Calculated properties

Q: What does ωB97X-D3(BJ) give for the reaction of MoOClI$_3$ with HI to form MoOI$_4$ and HCl in the gas phase?
A: The Mo-I distance (new bond, first product) is 2.62 Å, the Mayer bond order (MBO) of the newly formed Mo–I bond in the first product is 1.18, the net atomic charge of Mo in the first product by Hirshfeld partitioning is 0.60 e, the new H–Cl bond length in the second product is 1.28 Å and the Mayer bond index for the H-Cl bond formed in the second product is 0.99.

Q: What does ωB97X-D3(BJ) give for the initial complex of MoI$_4$ with SiH(CH$_3$)$_3$ on the gas-phase ligand-exchange pathway to MoHI$_3$ + SiI(CH$_3$)$_3$ (multiplicity = 3)?
A: The length of the Mo–I bond that is cleaved in the reaction is 2.56 Å, the Mo-I Mayer bond order (bond broken by the reaction) is 1.23, the length of the Si–H bond that is cleaved in the reaction is 1.51 Å, the Si-H Mayer bond order (bond broken by the reaction) is 0.58, the Mo-H internuclear distance for the bond formed in going from reactants to products is 1.86 Å and the Mo-H Mayer bond order (bond formed by the reaction) is 0.22.

Task: estimate the ωB97X-D3(BJ) result for the reactant complex of the gas-phase protolysis MoI4 + (CH3)3CNH2 → Mo((CH3)3CNH)I3 + HI (triplet).
Answer: length of the Mo–I bond that is cleaved in the reaction 2.58 Å, Mo-I Mayer bond order (bond broken by the reaction) 1.18, length of the H–N bond that is cleaved in the reaction 1.02 Å, H-N Mayer bond order (bond broken by the reaction) 0.94, Mo-N internuclear distance for the bond formed in going from reactants to products 2.33 Å and Mo-N Mayer bond order (bond formed by the reaction) 0.38